Crystal	Case	Method	Remark	net Rh loading per cycle at T = 200 °C [atoms/nm²]
thermal ALD of Rh on Rh(100) from Rh(C2H4)2(acac), then H2O	doses: 10 Pa for 2 s then 100 Pa for 10 s, with 5 s purges, acac: acetylacetonate	a mean-field microkinetic model on rev-vdW-DF2 (worse than guessing on published processes)	this model missed its lab check; the model has no sink for the precursor's carbon, so any that stays limits growth; saturation is unsure, as dense layers rebuild the surface; self-limited growth, with solid C favoured	0.22